Calculated properties

We ran r2SCAN on Y₃Pd₃Si₂Ge (P6̄2m, no. 189) and found that its density is 7.005 g/cm³, its mean distance to the nearest neighbour is 2.719 Å, its lattice constant a is 6.838 Å, its lattice constant c is 4.184 Å and its mean distance from Pd to its 12 nearest neighbours is 2.979 Å. We ran HSE12s on the (110) surface of LaCoPdSb2 (P4/nmm) (4.5 Å film) (remark: doubtful: it includes the strain energy of another functional's geometry) and found that its surface energy is 1.02 J/m². When Br substituting for Se in Ge4SeTe3 (Cm) (1 in 4) is calculated with PBEsol, the substitution energy is 0.39 eV. When the V_Sn (q = 0) defect in Cu₂ZnSnSeTe₃ (Cm, no. 8) (32-atom simulation cell, with respect to the elemental phases) is calculated with LDA (remark: doubtful: it includes the strain energy of another functional's geometry), the formation energy is 2.33 eV. We ran r²SCAN+D3(BJ) on Hg₂TeO₄ (P2/c, no. 13) and found that its density is 7.498 g/cm³, its mean distance to the nearest neighbour is 1.961 Å, its lattice constant a is 6.538 Å, its lattice constant b is 4.941 Å, its lattice constant c is 8.128 Å and its β of the conventional cell is 90.36 °. When the Cl_O defect in AgNCO (Cmcm, no. 63) (12.5% Cl-doped) is calculated with TASK, the net spin moment of the cell is 0.998 μB and the largest spin moment on one atom is 0.172 μB. We ran HSE06 on the (100) surface plane of Ca₂CdAsSb (Cmc2₁, no. 36) (4.4 Å slab) and found that its surface energy is 0.67 J/m². When Sr₁₈Al₁₇SnSi₃₆ (R3m, no. 160) is calculated with r2SCAN, the density of states within about 0.4 eV of the Fermi level is 0.172 states/eV per atom. We ran MS1 on Pb2Sn2TeS3 (P4/mmm) and found that its formation energy is -0.29 eV per atom. We ran LDA on the (100) surface plane of PdPtGe (I4̄m2, no. 119) (7.9 Å slab) and found that its work function is 5.06 eV. When YNbSe4 (C2/c) is calculated with r2SCAN, the formation energy is -1.30 eV per atom. When the Zrᵢ (q = 0) defect in Zr₂TiGeO₈ (I4̄, no. 82) (24 atoms per supercell) is calculated with HSE06, the calculated gap between filled and empty levels is 1.827 eV and the net spin moment of the cell is 0.000 μB. When the V_Zn (q = 0) defect (site 1 of 2) in Mg₂HgZn₂Se₅ (Cm, no. 8) (30-atom simulation cell, with respect to the elemental phases) is calculated with SevenNet-l3i5 (machine-learned potential), the formation energy is 3.07 eV. We ran PBEsol on Mn₂Ag₂AlS₆ (C2/m, no. 12) and found that its density of states within about 0.4 eV of the Fermi level is 0.377 states/eV per atom, its spin polarisation near the Fermi level is -86.86 %, its shear modulus (Hill average) is 15.47 GPa, its Young's modulus (Hill average) is 42.84 GPa, its largest spin moment on one atom is 2.382 μB and its Poisson's ratio (Hill average) is 0.385. We ran r2SCAN on a (110) film of SnAu (about 15 Å thick, with Bi for the outermost Sn) and found that its work function is 4.23 eV. When the (101) surface plane of Au₄Cu (I4/mmm, no. 139) (11.3 Å slab) is calculated with r2SCAN, the mean distance to the nearest neighbour is 2.712 Å, the distance between the film's outermost nuclei is 10.68 Å and the shortest distance between two atoms is 2.595 Å.